Simulation summary

According to HSE06 on r2SCAN geometries, an In atom (bonded to 5 O; 3.79 Å from the defect) at interstitial H (charge -1; as a hydroxyl; nearest metals Ga at 2.4 Å, Zn at 2.6 Å, Ga at 2.6 Å, Ga at 2.6 Å and In at 2.9 Å) in amorphous InGaZnO_x (In/Ga/Zn molar ratio 2/1/1) (remark: such values missed their lab check, which had only other elements; a learned potential made the glass; the structure isn't a minimum in HSE06; metals trap two of the electrons, and in HSE06 such forms are almost never as stable as charge +1; includes a lasting rearrangement of the glass) has a quadrupole coupling C_Q of ¹¹⁵In of 82 MHz.
At the r2SCAN+rVV10 level, one He atom in amorphous-phase ZrSiO4 (site of lowest insertion energy in one supercell, nearest atom of the unperturbed glass 2.78 Å from its center, tightest contact He–O 2.79 Å, thermal motion neglected) (remark: a learned potential made the glass) shows a Bader charge of He of -0.01 e, a largest displacement of an atom of the glass of 0.01 Å and a strain energy of the glass of 0.00 eV.
At the transition-state theory on ωB97M-V//r2SCAN+rVV10 level, the reaction O-[C4H12NSi]* + AlMe2(OiPr) → O-AlMe(OiPr)* + [C4H12NSi]Me (AlMe2(OiPr) = isopropoxodimethylaluminium) at a full inhibitor layer of bis(dimethylamino)dimethylsilane (bound by SiMe2(NMe2)2 + H* → SiC4H12N* + C2H7N; 2.1 per nm²) on amorphous SiO2 with 4.1 OH per nm² (1.45 nm² cell, gas at 10 Pa) (remark: not checked against measurements; one patch of a glass that a learned potential made; the slab has a lower form; with estimated vibrations) shows a log10 of the rate constant of the reaction from the adsorbed state in s⁻¹ (250 °C) of -6.9.
According to PBE0-D3(BJ), the gas-phase reaction AgCl(NCMe) → AgCl + MeCN (NCMe: acetonitrile) (remark: not checked against measurements) has a bond dissociation enthalpy at 298 K of 115.6 kJ/mol and a reaction entropy at 298 K and 1 bar of 140 J/(mol K).
According to optB88-vdW//rev-vdW-DF2, the reaction BCl* → B* + Cl* on Rh(111) (remark: not checked against measurements) has a reaction energy (each species adsorbed separately) of 0.31 eV.
According to HSE06, a N_i center in Pb2ZrTiO6 (space group R3m) (remark: a lower state may be missing; the guest may have taken a host atom's site; a further charge may be stable; this method missed its lab check) has a lowest stable charge of -3 e.
According to DD-PBE0 on HSE06 geometries, F on N's site next to a vacancy of Ga in wurtzite GaN (space group P63mc) (charge +2, spin 3/2, about Cs symmetry, nucleus: Ga with 4 N at 1.93 to 1.94 Å, 1.93 Å from the atom with the most spin, mean of 2 alike, the higher in isotropic coupling's size of 2 such) (remark: a state with opposed spins is lower; the ground state is unsure; the isotropic part lacks core polarization) has an isotropic ⁶⁹Ga hyperfine coupling a of -35.1 MHz and an axial ⁶⁹Ga hyperfine coupling b (A∥ = a + 2b) of -0.47 MHz.
According to r2SCAN, InP (F-43m) with Si on 3.12% of the In sites (6.1×10²⁰ cm⁻³) (periodic array of neutral dopants, at the undoped r2SCAN+rVV10 lattice, no spin-orbit coupling) (remark: not checked against measurements) has a shift on doping of the lowest level into which the conduction band edge splits of -0.131 eV, a spectral weight of the lowest level into which the conduction band edge splits of 91 %, a shift on doping of the second-lowest level into which the conduction band edge splits of 0.534 eV and a spectral weight of the second-lowest level into which the conduction band edge splits of 7 %.
According to ωB97M-V/C-PCM//B3LYP-D4, H3PO4-assisted hydrolysis of the B-O bond in B(OH)F-OSi(OH)3 (a borosilicate glass cluster model) in aqueous solution (3 additional explicit water molecules, 1 M etchant, associative mechanism) (remark: this method missed its lab check) has a Gibbs energy barrier at 25 °C (largest rise from the reactants or any minimum reached first, even off the path) of 61.2 kJ/mol and a log10 of the Eyring rate per bond in s⁻¹ (25 °C, 1 mol/L of etchant) of 2.1.
According to HSE06 (relaxed in HSE06), O interstitial in amorphous In-Zn-O (In:Zn = 2:1) (at a site where it rests at charge 0 as a peroxide ion, with O bonded to In at 2.26 Å, In at 2.31 Å, In at 2.34 Å, and O bonded to In at 2.22 Å, In at 2.33 Å, Zn at 2.47 Å) (remark: a learned potential made the glass; not checked against measurements, and a related check on crystals missed; one site in one model) has a transition level below conduction band (0/-1) of 0.28 eV, a transition level below conduction band (-1/-2) of 1.05 eV, a transition level above valence band (0/-2) of 1.36 eV, a transition level above valence band (0/-1) of 1.75 eV and a transition level above valence band (-1/-2) of 0.98 eV.
At the r2SCAN+rVV10 level, a C atom (bonded to H, N and C; one of 2 alike) of intact adsorbed pyridine on a-Al2O3 with F coverage of 7.2 nm⁻² (0.90 nm⁻² coverage) (remark: one small patch, and a learned potential made the glass; the surface is metastable, as it has a lower form) shows a bond length C-H of 1.08 Å, a bond length C-N of 1.35 Å, a bond length C-C of 1.38 Å and a height above the adsorbate-free surface's top heavy atom of 0.8 Å.
According to harmonic transition-state theory on RPBE//rev-vdW-DF2, the reaction MoOCl4* + Si* → MoOCl3* + SiCl* on Si-terminated tetragonal MoSi2(112) precovered with 16.9 Si per nm² (in-plane cell area 1.24 nm²) (remark: the surface itself rearranges; the layer rearranges into a lower form than its reference; the layer has a lower arrangement that the search missed; the barrier may be too high, as the path starts above the reactants' lowest state; the barrier may be too low, as DFT didn't follow the whole path; DFT didn't follow the whole path; may be too fast, as any rise to the separated fragments isn't counted) has a log10 of the forward rate constant in s⁻¹ (200 °C, per site at unit coverages) of 0.5, a log10 of the forward rate constant in s⁻¹ (300 °C, per site at unit coverages) of 2.7 and a log10 of the forward rate constant in s⁻¹ (400 °C, per site at unit coverages) of 4.2.
According to PBEsol, polar orthorhombic (Pca21) Hf0.5Zr0.5O2 with uncompensated vacancies on 1.56% of the O sites (clamped to the polar phase's (001) plane at -2% biaxial strain, in its own lowest orientation, one quasi-random Hf16Zr16O63 cell) (remark: not checked against measurements) has a shortest edge of the pseudocubic cell of 4.934 Å, a middle edge of the pseudocubic cell of 5.136 Å and a longest edge of the pseudocubic cell of 5.256 Å.
At the r2SCAN level, an In atom (bonded to 6 O; 3.53 Å from the defect) at an O vacancy (charge +2; the missing O was bonded to 2 In, 1 Ga and 1 Zn; nearest metals Zn at 2.5 Å, In at 2.8 Å, Ga at 2.8 Å, In at 3.3 Å and In at 3.5 Å) in amorphous InGaZnO_x (In/Ga/Zn molar ratio 3/2/1) (remark: such values missed their lab check, which had only other elements; a learned potential made the glass; includes a lasting rearrangement of the glass) shows a quadrupole coupling C_Q of ¹¹⁵In of 201 MHz and a field-gradient asymmetry η of 0.51.
According to r2SCAN, an O atom (bonded to 2 Ga and 1 Zn; 3.03 Å from the defect) at interstitial H (charge -1; as H on metal; nearest metals In at 1.7 Å, Ga at 2.8 Å, Ga at 3.5 Å and Zn at 3.7 Å) in amorphous InGaZnO4 of low density (4.75 g/cm³) (remark: such values missed their lab check; a learned potential made the glass; usually not the lowest form at this charge) has a quadrupole coupling C_Q of ¹⁷O of 5.91 MHz and a field-gradient asymmetry η of 0.87.
According to r2SCAN, an O atom (bonded to 2 In and 2 Zn; 3.88 Å from the defect) at interstitial H (charge +1; as a hydroxyl; nearest metals Zn at 2.4 Å, In at 2.7 Å, Ga at 2.8 Å, In at 2.8 Å and Zn at 3.0 Å) in amorphous InGaZnO_x (In/Ga/Zn molar ratio 5/1/3) (remark: such values missed their lab check; a learned potential made the glass) has a quadrupole coupling C_Q of ¹⁷O of 2.15 MHz and a field-gradient asymmetry η of 0.89.
At the transition-state theory on ωB97M-V//PBE0-D3(BJ) level, the gas-phase reaction TiCl4 + HF → TiFCl3 + HCl (remark: not checked against measurements; the barrier from the reactants' complex may be much higher) shows a log10 of the rate per molecule in s⁻¹ under 100 Pa of the co-reactant (200 °C) of -0.4, a log10 of the rate per molecule in s⁻¹ under 100 Pa of the co-reactant (300 °C) of 0.3 and a log10 of the rate per molecule in s⁻¹ under 100 Pa of the co-reactant (400 °C) of 0.8.
At the ωB97X-D3(BJ) level, gaseous AlCl2(OCH2CF3) (name: dichloro(2,2,2-trifluoroethoxo)aluminium) shows a Al-Cl distance (center to ligand) of 2.085 Å, a Al-O distance of 1.722 Å, a Cl-Al-Cl angle of 120 degrees, a smallest Cl-Al-O angle of 118 degrees and a largest Cl-Al-O angle of 119 degrees.
According to transition-state theory on ωB97M(2)//PBE0-D3(BJ), the gas-phase reaction WHF3 → WF2 + HF (remark: not checked against measurements) has a log10 of the high-pressure rate constant in s⁻¹ (200 °C) of -17.3, a log10 of the high-pressure rate constant in s⁻¹ (300 °C) of -11.9 and a log10 of the high-pressure rate constant in s⁻¹ (400 °C) of -8.2.
At the PBE0-D3(BJ)/SMD//B3LYP-D4 level, the SiF3(OAs(OH)2) → SiF3(OP(O)(OH)2) step in water (H3PO4 consumed, As(OH)3 produced) (solutes in molecular (undissociated) form, 1 M in pure water, implicit solvation only) (remark: checked against only a few measurements) shows a Gibbs energy of reaction at 25 °C of 19.0 kJ/mol.
According to transition-state theory with Eckart tunneling on ωB97M-V//ωB97X-D3(BJ), the gas-phase protolysis Pt(MeCp)(CH3)3 + HCl → Pt(MeCp)(CH3)2Cl + CH4 (remark: this method missed its lab check on rates) has a log10 of the reaction probability per collision (100 °C, high-pressure limit) of -20.3, a log10 of the reaction probability per collision (200 °C, high-pressure limit) of -17.0, a log10 of the reaction probability per collision (300 °C, high-pressure limit) of -14.9 and a log10 of the reaction probability per collision (400 °C, high-pressure limit) of -13.3.
According to optB88-vdW//rev-vdW-DF2, Ni(Me-amd)2 adsorbed on Si-terminated NiSi2(111) (Me-amd: N,N'-dimethylacetamidinate) (remark: the same calculation in rev-vdW-DF2 missed its lab check on binding energies) has a harmonic free energy of adsorption at 10 Pa (200 °C) of -2.36 eV, a harmonic free energy of adsorption at 10 Pa (300 °C) of -2.01 eV and a harmonic free energy of adsorption at 10 Pa (400 °C) of -1.66 eV.
At the CCSD(T)//ωB97X-D3(BJ) level, cleavage of the SeH–vinyl bond upon electron attachment to the isolated molecule to give SeH and the C2H3⁻ anion (remark: not checked against measurements) shows a thermochemical threshold energy at 0 K of 2.40 eV.
According to PBE0-D3(BJ), the gas-phase reaction CoCp(C4H6) → Co(C4H6) + Cp (C4H6: butadiene) (remark: not checked against measurements; a ground state's spin is unsure) has a bond dissociation enthalpy at 298 K of 363.2 kJ/mol and a reaction entropy at 298 K and 1 bar of 220 J/(mol K).